{"compound": "Rb3Y3NpO8", "space_group": "R-3m", "method": "r²SCAN", "shortest Np–O bond length [Å]": 2.25, "shortest Y–O bond length [Å]": 2.30, "shortest Rb–O bond length [Å]": 2.96}
{"compound": "Cs5RbZnCoO5", "space_group": "Cm, No. 8", "method": "r2SCAN+U+rVV10", "shortest Co–O bond length [Å]": 1.82, "shortest Zn–O bond length [Å]": 1.88, "shortest Cs–O bond length [Å]": 2.79, "shortest Rb–O bond length [Å]": 2.84}
{"compound": "CsCuBr3", "space_group": "C2221, No. 20", "method": "r2SCAN+U+rVV10", "shortest Cu–Br bond length [Å]": 2.39, "shortest Cs–Br bond length [Å]": 3.63}
{"compound": "Ca2NiRhSi2", "space_group": "P-4m2, No. 115", "method": "r²SCAN", "shortest Ni–Si bond length [Å]": 2.39, "shortest Rh–Si bond length [Å]": 2.39, "shortest Ca–Ni bond length [Å]": 3.04}
{"compound": "Bi4Cu3V2O14", "space_group": "P-1, No. 2", "method": "r2SCAN+U", "shortest V–O bond length [Å]": 1.70, "shortest Cu–O bond length [Å]": 1.92, "shortest Bi–O bond length [Å]": 2.23}
{"compound": "In6MoO12", "space_group": "R-3", "method": "r²SCAN", "shortest Mo–O bond length [Å]": 1.92, "shortest In–O bond length [Å]": 2.07}
{"compound": "Sr2Ni3Ge2", "space_group": "Pmma, No. 51", "method": "r²SCAN", "shortest Ni–Ge bond length [Å]": 2.32, "shortest Sr–Ni bond length [Å]": 2.86, "shortest Sr–Ge bond length [Å]": 3.22}
{"compound": "C9H9F3N4O4", "space_group": "P-1, No. 2", "method": "r2SCAN+rVV10", "shortest H–N bond length [Å]": 1.03, "shortest H–O bond length [Å]": 1.04, "shortest C–H bond length [Å]": 1.08, "shortest C–O bond length [Å]": 1.21, "shortest C–F bond length [Å]": 1.33, "shortest C–N bond length [Å]": 1.33}
{"compound": "NiGaAtO6", "space_group": "P-31c, No. 163", "method": "r2SCAN+U", "shortest Ga–O bond length [Å]": 1.98, "shortest At–O bond length [Å]": 2.00, "shortest Ni–O bond length [Å]": 2.12}
{"compound": "Ba2Pd4GaSn", "space_group": "P-3m1, No. 164", "method": "r²SCAN", "shortest Pd–Ga bond length [Å]": 2.65, "shortest Pd–Sn bond length [Å]": 2.67, "shortest Ba–Pd bond length [Å]": 3.18}
{"compound": "Mg3RhCu2", "space_group": "P-3m1, No. 164", "method": "r²SCAN", "shortest Mg–Cu bond length [Å]": 2.64, "shortest Mg–Rh bond length [Å]": 2.69}
{"compound": "Tl3HgZn2F9", "space_group": "P-3m1", "method": "r²SCAN", "shortest Zn–F bond length [Å]": 2.02, "shortest Hg–F bond length [Å]": 2.29, "shortest Tl–F bond length [Å]": 2.95}
{"compound": "Bi6ScNb3O18", "space_group": "P1, No. 1", "method": "r²SCAN", "shortest Nb–O bond length [Å]": 1.82, "shortest Sc–O bond length [Å]": 1.98, "shortest Bi–O bond length [Å]": 2.14}
{"compound": "Na2RhO3", "space_group": "C2/m, No. 12", "method": "r²SCAN", "shortest Rh–O bond length [Å]": 2.02, "shortest Na–O bond length [Å]": 2.24}
{"compound": "MgNiRh4Al2", "space_group": "P4/mmm, No. 123", "method": "r²SCAN", "shortest Ni–Rh bond length [Å]": 2.56, "shortest Rh–Al bond length [Å]": 2.56, "shortest Mg–Rh bond length [Å]": 2.62}
{"compound": "LaRh2SnAs", "space_group": "P4/nmm, No. 129", "method": "r²SCAN", "shortest Rh–As bond length [Å]": 2.47, "shortest Rh–Sn bond length [Å]": 2.63, "shortest La–As bond length [Å]": 3.23}